Calculated properties

At the r²SCAN+rVV10//rev-vdW-DF2 level, Ti(CH<sub>3</sub>)Cl<sub>3</sub>* → TiCl<sub>3</sub>* + CH<sub>3</sub>* on C54-TiSi<sub>2</sub>(111) (Si-terminated) with 3.7 N(CH<sub>3</sub>)<sub>2</sub>/nm² preadsorbed (1.36 nm² cell) (remark: the same calculation in rev-vdW-DF2 missed its lab check on clean surfaces' barriers; the barrier may be far too high, as the path may not begin at the reactant's lowest pose; any barrier to entering the layer is left out) shows an apparent activation energy relative to the gas-phase reactant of 0.01 eV.
According to PBEsol ΔSCF on r²SCAN+rVV10 geometries, a Si atom (in Cl5Si2; bonded to 3 Cl and Si) of reacted Si2Cl6 (split into Cl5Si2 (on Ge) and Cl (on Ge)) on clean Ge(100)-p(2×2) with buckled dimers (coverage 0.78 per nm²) (remark: its lab check passed, but had no case like this; other products may be lower) has a Si 2p3/2 core-level binding energy (CLBE, from the surface's pre-adsorption vacuum level, aligned to one measured peak) of 107.36 eV.
According to RPBE//rev-vdW-DF2, the reaction Ni(iPr-dad)2(g) + 1/2 [Al(N(CH3)2)3]2(g) → NiAl(s) + 2 iPr-dad(g) + 3/2 HN(CH3)2(g) + 3/2 CH3NCH2(g) (iPr-dad: 1,4-diisopropyl-1,4-diazabutadiene) (remark: this method missed its lab check, putting depositions too far uphill) has a reaction energy (electronic) of 0.66 eV, a reaction free energy at 200 °C with each gas at 1 bar of -2.71 eV, a reaction free energy at 300 °C with each gas at 1 bar of -3.36 eV and a reaction free energy at 400 °C with each gas at 1 bar of -4.00 eV.
According to hybrid DFT (HSE06), the complex formed by a Zn-on-Sn substitution and a N-on-O substitution in rutile SnO<sub>2</sub> (P4<sub>2</sub>/mnm) (charge -2, spin 1/2, about C2v symmetry) has a spin population summed over all N atoms of 0.94 electrons, a spin population summed over all O atoms of 0.07 electrons, a spin population summed over all Sn atoms of -0.01 electrons and a spin population summed over all Zn atoms of 0.00 electrons.
At the harmonic transition-state theory on RPBE//rev-vdW-DF2 level, AlCl3(ads) → AlCl2(ads) + Cl(ads) on Al-terminated RuAl(100), CO-precovered at 11.2 nm⁻² (1.07 nm² surface supercell) (remark: it may split as it lands; the saddle has no imaginary mode on a rigid slab; the layer rearranges into a higher form than its reference, and a lower one may exist; may be too fast, as any rise to the separated fragments isn't counted; the reactant is unbound in this method, so this means little) shows a base-10 logarithm of the forward reaction rate constant in s⁻¹ at 200 °C of -31.7, a base-10 logarithm of the forward reaction rate constant in s⁻¹ at 300 °C of -24.4 and a base-10 logarithm of the forward reaction rate constant in s⁻¹ at 400 °C of -19.2.
At the vdW-DF2 level, CO2 adsorbed on bare Ti(0001) (coverage 0.84 per nm², intact) (remark: the same calculation in r2SCAN+rVV10 missed its lab check) shows an adsorbate binding energy E<sub>b</sub> (more negative = stronger binding) of -3.06 eV.
According to DFT-PBEsol, a Zn interstitial in GaAs (in the lowest form on its migration path) (remark: a rival form or path lies close; the same calculation in r2SCAN missed its lab check) has a P<sub>min</sub> (q = 0), lowest principal value of the elastic dipole tensor P<sub>ij</sub> (P > 0 for expansion) of 7.0 eV, a P<sub>2</sub> (q = 0), elastic dipole tensor eigenvalue with P<sub>1</sub> ≤ P<sub>2</sub> ≤ P<sub>3</sub> (positive for expansion) of 7.0 eV and an elastic dipole tensor, max. principal value (q = 0, > 0 for expansion) of 7.6 eV.
According to ωB97M-V/C-PCM//B3LYP-D4, Si(OH)<sub>3</sub>(OP(O)(OH)<sub>2</sub>) + H<sub>2</sub>O<sub>2</sub> → H<sub>3</sub>PO<sub>4</sub> + Si(OH)<sub>3</sub>(OOH) (in water) (undissociated molecules at 1 mol/L in pure water, no explicit solvent) (remark: checked against only a few measurements) has a Gibbs free energy of reaction at 25 °C of 17.2 kJ mol⁻¹.
At the r²SCAN-D4//ωB97X-D3(BJ) level, the gas-phase ligand exchange W(CH3)6 + SiH3N(CH3)2 → W(N(CH3)2)(CH3)5 + SiH3CH3 (remark: not checked against measurements) shows an activation enthalpy ΔH‡ at 298 K for the singlet pathway from isolated reactants of 150.2 kJ mol⁻¹.
According to rev-vdW-DF2, the reaction O2* → 2 O* on Al/Cu-terminated η2-CuAl(001) (axes b < c < a) (remark: this method missed its lab check; the saddle has no imaginary mode on a rigid slab; it probably has a faster way to split; the saddle is mainly another motion than the bond's breaking) has an E<sub>TS</sub> − E<sub>IS</sub>, with the adsorbed reactant as initial state of 0.03 eV and an apparent activation energy relative to the gas-phase reactant of -3.44 eV.
According to transition-state theory with Eckart tunneling on CCSD(T)//ωB97X-D3(BJ), the gas-phase oxidative-addition pathway from Pt(CH<sub>3</sub>)<sub>2</sub>(CO)<sub>2</sub> + GeH<sub>4</sub> to PtH(GeH<sub>3</sub>)(CH<sub>3</sub>)<sub>2</sub>(CO)<sub>2</sub> (remark: the same calculation in ωB97M-V missed its lab check on rates; may be far slower at low pressure; its basis overbinds saddles with such heavy atoms, so the barrier is probably too low) has a log10 of the bimolecular rate constant in cm³/(molecule·s) at 100 °C (high-pressure limit) of -24.9, a log10 of the bimolecular rate constant in cm³/(molecule·s) at 200 °C (high-pressure limit) of -22.5, a log10 of the bimolecular rate constant in cm³/(molecule·s) at 300 °C (high-pressure limit) of -21.0 and a log10 of the bimolecular rate constant in cm³/(molecule·s) at 400 °C (high-pressure limit) of -19.8.
At the r²SCAN+rVV10 level, one triplet O2 molecule in amorphous Al2O3 (at one cell's bottleneck, centred 1.27 Å from the nearest atom of the undisturbed glass, closest contact O to O 2.14 Å, at the transition state) (remark: a learned potential made the glass; bonds of the glass change; the search can miss sites where the gas takes an electron or reacts; for the intact gas, which may also react with the glass; the gas only turns or shifts at the saddle; the gas is partly an ion, which semilocal DFT favours; the barrier is only a lower bound for its path; a lower path may be missing) shows a net charge of the molecule from Bader analysis of -0.34 e, an on-molecule spin as a fraction of the free-molecule spin (S/S<sub>free</sub>) of 0.85, an intramolecular bond length of 1.260 Å, a max. atomic displ. (host atoms) of 2.51 Å, a glass strain energy of 4.09 eV and a strain energy remaining after removal of the gas of 2.63 eV.
According to ωB97X-D3(BJ), the transition state of the gas-phase oxidative addition WCp2 + SiH2Cl2 → W(SiH2Cl)Cp2Cl (triplet path) has a total spin population on the atoms of the first reactant of 1.75.
At the DFT (r2SCAN) level, the complex formed by a Cu interstitial and a Si-on-Hf substitution in monoclinic HfO<sub>2</sub> (charge 0, C1 symmetry) shows an interatomic distance d_Si–O from the defect Si, averaged over 3 adjacent O atoms of 1.650 Å and a total magnetic moment (spin contribution) of 1 μB.
According to transition-state theory on r²SCAN+rVV10, a single Co adatom on monolayer h-BN under 3% of biaxial tension (remark: this method missed its lab check on barriers; only a scale, as the barrier is under 3 kT) has a k<sub>hop</sub> per path along the easiest direction (T = 400 °C) of 2.5e+11 s⁻¹.
According to r²SCAN+rVV10, the reaction Si-H + H2 → Si-H + H2 of one molecule with one Si-H bond in amorphous hydrogenated silicon carbonitride (a-SiCN:H) containing 21 at.% hydrogen (Si<sub>46</sub>N<sub>32</sub>C<sub>26</sub>H<sub>28</sub> model) (at one 1.46 Å bond picked as typical, with the attacked Si bonded to 1 H and 3 N, and the leaving H to 1 Si, in the product) (remark: the glass is a bond-switching model) has a r(Si_attacked–H_mol) for the molecule's attacking atom of 1.46 Å.
At the RPBE ΔSCF on r²SCAN+rVV10 geometries level, a surface Si atom (bonded to 4 Ni and Si, and to W of the adsorbate; level with the adsorbate-free surface's top heavy atom) beside reacted WCl5 (split into Cl4W (on Ni and Si) and Cl (on Si)) on clean (010) face of orthorhombic NiSi (Pnma, shortest axis b) (coverage 0.89 per nm²) (remark: its lab check passed, but had no case like this; the thin slab distorts; the surface is metastable, as it has a lower form; other products may be lower) shows a Si 2p3/2 binding energy (referenced to the Fermi level, calibrated to one measured line) of 99.16 eV and a Si 2p3/2 chemical shift referenced to the substrate's own Si 2p3/2 line of -0.52 eV.
According to PBE0-D3(BJ)/SMD//B3LYP-D4, the aqueous oxidation of the Si-H bond of Si(GeH3)F2-H (a cluster model of SiGe) by HO2⁻ (3 further explicit waters, etchant at 1 mol/L, multistep oxidation) (remark: this method missed its lab check) has an overall free-energy barrier ΔG‡ (25 °C, largest climb from the reactants or any earlier minimum, even an off-pathway one) of 55.9 kJ mol⁻¹ and a log10 of the Eyring rate constant per bond (s⁻¹) at 25 °C and 1 M etchant of 3.0.
At the HSE06 on r²SCAN geometries level, Sb_P substitutional defect at a 90° Shockley partial with In core in InP (F-43m) (Burgers vector 1/6⟨112⟩, line along ⟨110⟩, glide plane (111), core structure: glide set, with the double-period reconstruction, one defect per 16.7 Å of line) (remark: the same calculation in r2SCAN missed its lab check in Si; the core shifts or is rebuilt, so it depends on the defects' spacing; includes the potential of a charged line, which depends on the cell) shows a segregation energy to the dislocation with E<sub>F</sub> at VBM + 0.82 eV, sign chosen so that positive means attraction of 0.74 eV and a segregation energy to the dislocation with E<sub>F</sub> at VBM + 1.35 eV, sign chosen so that positive means attraction of 0.56 eV.
At the HSE06 on r²SCAN geometries level, a Zn atom (bonded to 4 O; 3.18 Å from the defect) at an O vacancy holding one H (charge +1; as H on metal; the missing O was bonded to 2 In and 2 Zn; nearest metals Zn at 2.0 Å, Zn at 2.0 Å, In at 2.2 Å, In at 2.9 Å and Zn at 3.2 Å) in amorphous oxide of In and Zn in the atomic ratio 1:5 (remark: such values missed their lab check; a learned potential made the glass) shows a QCC C_Q for Zn-67 of 16.3 MHz.
According to r²SCAN+rVV10, a gain peak (mostly the Hf-H stretch of HfH bonded to two Cl and two O) in the infrared difference spectrum (after less before, reacting groups only, field normal to the surface, 20 cm-1 line width) of the step O-HfCl3* + H2 → O-HfHCl2* + HCl (earlier: HfCl4 binds at O-H and loses Cl as HCl) on SiO<sub>2</sub>(101) (α-cristobalite, 4.9 single silanols/nm²) (1.6 nm² cell) (remark: such values missed their lab check in r2SCAN+rVV10; the product may have lower forms) has a harmonic normal-mode frequency of 1680 1/cm.
At the HSE06 (relaxed in HSE06) level, an O vacancy holding two H in amorphous In-Ga oxide (In:Ga = 1:5) (remark: a learned potential made the glass; not checked against measurements) shows a standard deviation over sites of the lowest single-jump migration barrier (two metal–H to one metal–H plus OH, charge 0) of 0.33 eV.
At the PBEsol + harmonic transition-state theory on rescaled r²SCAN geometries and vibrations level, Cl migration by the interstitial mechanism in TaSi2 (P6222) (in the fastest direction, within the (001) plane) (remark: not checked against measurements; one saddle of the network is mostly a move of host atoms, with an assumed prefactor; most of the impurity would be trapped at vacancies, so a measured diffusivity would be lower) shows a common logarithm of the diffusion constant in m² s⁻¹ at 100 °C of -18.9, a common logarithm of the diffusion constant in m² s⁻¹ at 400 °C of -13.4, a common logarithm of the diffusion constant in m² s⁻¹ at 800 °C of -10.9, a diffusion E<sub>a</sub> (local Arrhenius slope, 400 °C) of 0.90 eV and a base-10 logarithm of the Arrhenius prefactor for diffusion in m²/s at 400 °C of -6.7.
According to DFT (r2SCAN), a Ga atom (bonded to 4 O; 3.70 Å from the defect) at an O vacancy holding one H (charge -1; as H on metal; the missing O was bonded to 1 In, 1 Ga and 1 Zn; nearest metals In at 1.6 Å, Zn at 1.9 Å, Ga at 2.1 Å, Ga at 3.1 Å and Ga at 3.3 Å) in In-Ga-Zn oxide (amorphous, 1:2:1 metal atomic ratio) (remark: not checked against measurements; a learned potential made the glass; it may ionize in a larger cell; metals trap two of the electrons, and in HSE06 such forms are almost never as stable as charge +1; includes a lasting rearrangement of the glass; without the cell's charged background, about 0.2 eV higher per unit of positive charge; with the core hole its sign may differ) has a ΔE<sub>B</sub>(Ga 1s, initial state) with respect to the pristine-film Ga average of 0.10 eV and a ΔE<sub>B</sub>(Ga 1s, initial state) with respect to the same site in the defect-free cell of 0.00 eV.